Simulation summary

| Crystal | Space group | Case | Functional | Result |
|---|---|---|---|---|
| HfNi12Al3 | P4/mmm | Ag substituting for Ni (site 3 of 5), 8.33% Ag | HSE06 | DOS within ~0.4 eV of E_F 0.214 states/eV per atom; spin polarization P close to the Fermi level 5.80 %; total magnetic moment per cell 2.599 Bohr magnetons; maximum spin magnetic moment on a single atom 0.704 Bohr magnetons |
| rhombohedral ZnCuPdLa | R3m, No. 160 | In on the Zn site (InZn), 1 in 8 | HSE06 | DOS within ~0.4 eV of E_F 0.491 states/eV per atom |